Calculations on Y-doped polar orthorhombic ZrO2 (Pca2₁) with Y on 6.25% of cation sites and charge-compensating vacancies on 1.56% of O sites ((111) film, -1% biaxial strain, Zr30Y2O63 SQS cell, homogeneous polarization switching via the tetragonal phase) with r²SCAN+rVV10 (remark: this method missed its lab check; real films switch at far lower fields) yield an Ec,int from the path's maximum slope, forward direction of 7.0 MV/cm and an intrinsic coercive field from max. dE/dP along the path, backward switching of 5.7 MV/cm.
With r²SCAN+rVV10, we obtain for Al-doped polar orthorhombic Hf0.5Zr0.5O2 (Pca2₁) with Al on 6.25% of cation sites and charge-compensating vacancies on 1.56% of O sites ((001) film, 0% biaxial strain, Hf15Zr15Al2O63 SQS cell, homogeneous polarization switching via Pbcm with O crossing the cation planes) (remark: this method missed its lab check; real films switch at far lower fields) an Ec,int from the path's maximum slope, forward direction of 17.9 MV/cm and an intrinsic coercive field from max. dE/dP along the path, backward switching of 14.7 MV/cm.
Calculations on Al,Ge-codoped polar orthorhombic (Pca2_1) ZrO2 with Al on 6.25% and Ge on 3.12% of the cation sites and compensating vacancies on 1.56% of the O sites (zero pressure, single Zr29Al2GeO63 SQS realization, uniform (no nucleation or domain walls) switching via Pbcm with through-plane O displacement past the cations) with PBEsol (remark: the same calculation in r2SCAN+rVV10 missed its lab check; the polar phase is strongly distorted; real films switch at far lower fields) yield an Ec,int from the path's maximum slope, forward direction of 17.0 MV/cm and an intrinsic coercive field from max. dE/dP along the path, backward switching of 13.8 MV/cm.
With LDA, we obtain for Ti-substituted Pca2₁ HfO2, 25% of cation sites (zero pressure, single Hf24Ti8O64 SQS realization, uniform (no nucleation or domain walls) switching via Pbcm with through-plane O displacement past the cations) (remark: the same calculation in r2SCAN+rVV10 missed its lab check; real films switch at far lower fields) an Ec,int from the path's maximum slope, forward direction of 15.6 MV/cm and an intrinsic coercive field from max. dE/dP along the path, backward switching of 15.7 MV/cm.
Calculations on Cd-doped polar orthorhombic ZrO2 (Pca2₁) with Cd on 3.12% of cation sites and charge-compensating vacancies on 1.56% of O sites (zero pressure, single Zr31CdO63 SQS realization, uniform (no nucleation or domain walls) switching via Pbcm with through-plane O displacement past the cations) with r²SCAN+rVV10 (remark: this method missed its lab check; real films switch at far lower fields) yield an Ec,int from the path's maximum slope, forward direction of 14.2 MV/cm and an intrinsic coercive field from max. dE/dP along the path, backward switching of 14.2 MV/cm.
Calculations on Si-substituted Pca2₁ ZrO2, 6.25% of cation sites (biaxially strained (-1%) (001) film, single Zr30Si2O64 SQS, coherent polarization reversal by exchange of the polar and nonpolar spacer layers) with PBEsol (remark: the same calculation in r2SCAN+rVV10 missed its lab check; real films switch at far lower fields) yield an Ec,int from the path's maximum slope, forward direction of 7.2 MV/cm and an intrinsic coercive field from max. dE/dP along the path, backward switching of 7.9 MV/cm.
With PBEsol, we obtain for wurtzite GaN with 8.33% Lu on the cation sublattice ((0001) film with εxx = εyy = 0% in the film plane, one Ga44Lu4N48 SQS supercell, all dipoles reversed together via the layered hexagonal structure) (remark: the same calculation in r2SCAN+rVV10 missed its lab check; real films switch at far lower fields) an Ec,int from the path's maximum slope, forward direction of 39.3 MV/cm and an intrinsic coercive field from max. dE/dP along the path, backward switching of 39.4 MV/cm.
With PBEsol, we obtain for Ge-substituted Pca2₁ ZrO2, 9.38% of cation sites (zero pressure, single Zr29Ge3O64 SQS realization, uniform (no nucleation or domain walls) switching via Pbcm with through-plane O displacement past the cations) (remark: the same calculation in r2SCAN+rVV10 missed its lab check; the polar phase is strongly distorted; real films switch at far lower fields) an Ec,int from the path's maximum slope, forward direction of 16.9 MV/cm and an intrinsic coercive field from max. dE/dP along the path, backward switching of 17.5 MV/cm.
Calculations on Ce-substituted Pca2₁ Hf0.25Zr0.75O2, 6.25% of cation sites (unstressed, a single quasi-random Zr23Hf7Ce2O64 supercell, uniform P reversal in which polar and spacer layers trade places) with r2SCAN (remark: the same calculation in r2SCAN+rVV10 missed its lab check; another path to the same state is lower; real films switch at far lower fields) yield an Ec,int from the path's maximum slope, forward direction of 12.4 MV/cm and an intrinsic coercive field from max. dE/dP along the path, backward switching of 12.7 MV/cm.
Calculations on Ti-substituted Pca2₁ HfO2, 6.25% of cation sites ((001) film, -1% biaxial strain, Hf30Ti2O64 SQS cell, homogeneous polarization switching via the tetragonal phase) with r²SCAN+rVV10 (remark: this method missed its lab check; real films switch at far lower fields) yield an Ec,int from the path's maximum slope, forward direction of 19.2 MV/cm and an intrinsic coercive field from max. dE/dP along the path, backward switching of 19.9 MV/cm.
Calculations on polar orthorhombic (Pca21) Hf0.5Zr0.5O2 with Ce on 9.38% of the cation sites (stress-free, one quasi-random Zr15Hf14Ce3O64 cell, uniform polarization reversal with the polar and spacer layers swapping roles) with PBEsol (remark: the same calculation in r2SCAN+rVV10 missed its lab check; another path to the same state is lower; real films switch at far lower fields) yield an Ec,int from the path's maximum slope, forward direction of 14.0 MV/cm and an intrinsic coercive field from max. dE/dP along the path, backward switching of 14.0 MV/cm.
Calculations on Mg-doped polar orthorhombic ZrO2 (Pca2₁) with Mg on 3.12% of cation sites and charge-compensating vacancies on 1.56% of O sites ((001) film, +3% biaxial strain, Zr31MgO63 SQS cell, homogeneous polarization switching via Pbcm with O crossing the cation planes) with r2SCAN (remark: the same calculation in r2SCAN+rVV10 missed its lab check; real films switch at far lower fields) yield an Ec,int from the path's maximum slope, forward direction of 14.8 MV/cm and an intrinsic coercive field from max. dE/dP along the path, backward switching of 14.8 MV/cm.
Calculations on polar orthorhombic (Pca21) HfO2 with Al on 3.12% of the cation sites and F on 1.56% of the anion sites (zero external stress, single Hf31AlO63F SQS cell, concerted ferroelectric switching via tetragonal geometry) with PBEsol (remark: the same calculation in r2SCAN+rVV10 missed its lab check; the tetragonal structure is distorted; real films switch at far lower fields) yield an Ec,int from the path's maximum slope, forward direction of 19.5 MV/cm and an intrinsic coercive field from max. dE/dP along the path, backward switching of 18.9 MV/cm.
Calculations on Ba-doped polar orthorhombic ZrO2 (Pca2₁) with Ba on 3.12% of cation sites and charge-compensating vacancies on 1.56% of O sites (biaxially strained (+2%) (111) film, single Zr31BaO63 SQS, coherent polarization reversal by exchange of the polar and nonpolar spacer layers) with r²SCAN+rVV10 (remark: this method missed its lab check; real films switch at far lower fields) yield an Ec,int from the path's maximum slope, forward direction of 6.8 MV/cm and an intrinsic coercive field from max. dE/dP along the path, backward switching of 6.8 MV/cm.
With r2SCAN, we obtain for La/Ta co-substituted Pca2₁ Hf0.5Zr0.5O2 (La on 3.12% of cation sites, Ta on 3.12% of cation sites) (unstressed, a single quasi-random Hf15Zr15LaTaO64 supercell, uniform P reversal in which polar and spacer layers trade places) (remark: the same calculation in r2SCAN+rVV10 missed its lab check; another path to the same state is lower; real films switch at far lower fields) an Ec,int from the path's maximum slope, forward direction of 10.6 MV/cm and an intrinsic coercive field from max. dE/dP along the path, backward switching of 11.3 MV/cm.
With LDA, we obtain for Gd/Ta co-substituted Pca2₁ ZrO2 (Gd on 12.5% of cation sites, Ta on 12.5% of cation sites) (zero external stress, single Zr24Gd4Ta4O64 SQS cell, concerted ferroelectric switching via tetragonal geometry) (remark: the same calculation in r2SCAN+rVV10 missed its lab check; real films switch at far lower fields) an Ec,int from the path's maximum slope, forward direction of 7.8 MV/cm and an intrinsic coercive field from max. dE/dP along the path, backward switching of 8.3 MV/cm.
Calculations on polar orthorhombic (Pca21) Hf0.5Zr0.5O2 with Ga on 3.12% of the cation sites and F on 1.56% of the anion sites (zero external stress, single Zr16Hf15GaO63F SQS cell, concerted ferroelectric switching via tetragonal geometry) with PBEsol (remark: the same calculation in r2SCAN+rVV10 missed its lab check; real films switch at far lower fields) yield an Ec,int from the path's maximum slope, forward direction of 12.7 MV/cm and an intrinsic coercive field from max. dE/dP along the path, backward switching of 10.7 MV/cm.
Calculations on wurtzite GaN with Be on 16.7% of the cation sites and Sn on 16.7% of the cation sites (stress-free, one quasi-random Ga32Be8Sn8N48 cell, uniform polarization reversal through the layered hexagonal structure) with r²SCAN+rVV10 (remark: this method missed its lab check; real films switch at far lower fields) yield an Ec,int from the path's maximum slope, forward direction of 32.8 MV/cm and an intrinsic coercive field from max. dE/dP along the path, backward switching of 32.3 MV/cm.
With r2SCAN, we obtain for W-doped polar orthorhombic (Pca2_1) Hf0.5Zr0.5O2 with W on 12.5% of the cation sites and compensating vacancies on 6.25% of the cation sites (zero pressure, single Zr14Hf12W4O64 SQS realization, uniform (no nucleation or domain walls) switching via Pbcm with through-plane O displacement past the cations) (remark: the same calculation in r2SCAN+rVV10 missed its lab check; the polar phase is strongly distorted; real films switch at far lower fields) an Ec,int from the path's maximum slope, forward direction of 35.7 MV/cm and an intrinsic coercive field from max. dE/dP along the path, backward switching of 14.6 MV/cm.
Calculations on magnesium- and zirconium-codoped wurtzite AlN, with 25% and 25% of cation sites occupied, respectively (zero pressure, single Al24Mg12Zr12N48 SQS realization, uniform (no nucleation or domain walls) switching through the layered hexagonal structure) with r2SCAN (remark: the same calculation in r2SCAN+rVV10 missed its lab check; real films switch at far lower fields) yield an Ec,int from the path's maximum slope, forward direction of 8.6 MV/cm and an intrinsic coercive field from max. dE/dP along the path, backward switching of 9.2 MV/cm.
With r2SCAN, we obtain for polar orthorhombic (Pca21) Hf0.5Zr0.5O2 with Ga on 6.25% of the cation sites and F on 3.12% of the anion sites (zero pressure, single Hf15Zr15Ga2O62F2 SQS realization, uniform (no nucleation or domain walls) switching via Pbcm with through-plane O displacement past the cations) (remark: the same calculation in r2SCAN+rVV10 missed its lab check; real films switch at far lower fields) an Ec,int from the path's maximum slope, forward direction of 13.4 MV/cm and an intrinsic coercive field from max. dE/dP along the path, backward switching of 13.7 MV/cm.
Calculations on wurtzite Al0.67Sc0.33N with 8.33% Be on the cation sublattice and 8.33% O on the anion sublattice (zero pressure, single Al28Sc16Be4N44O4 SQS realization, uniform (no nucleation or domain walls) switching through the layered hexagonal structure) with r²SCAN+rVV10 (remark: this method missed its lab check; real films switch at far lower fields) yield an Ec,int from the path's maximum slope, forward direction of 11.5 MV/cm and an intrinsic coercive field from max. dE/dP along the path, backward switching of 12.4 MV/cm.
With r²SCAN+rVV10, we obtain for calcium- and titanium-codoped wurtzite AlN, with 12.5% and 12.5% of cation sites occupied, respectively (zero pressure, single Al36Ca6Ti6N48 SQS realization, uniform (no nucleation or domain walls) switching through the layered hexagonal structure) (remark: this method missed its lab check; real films switch at far lower fields) an Ec,int from the path's maximum slope, forward direction of 22.5 MV/cm and an intrinsic coercive field from max. dE/dP along the path, backward switching of 20.2 MV/cm.
Calculations on magnesium- and hafnium-codoped wurtzite Al0.67Sc0.33N, with 2.08% and 2.08% of cation sites occupied, respectively (zero pressure, single Al30Sc16HfMgN48 SQS realization, uniform (no nucleation or domain walls) switching through the layered hexagonal structure) with r²SCAN+rVV10 (remark: this method missed its lab check; real films switch at far lower fields) yield an Ec,int from the path's maximum slope, forward direction of 11.0 MV/cm and an intrinsic coercive field from max. dE/dP along the path, backward switching of 10.3 MV/cm.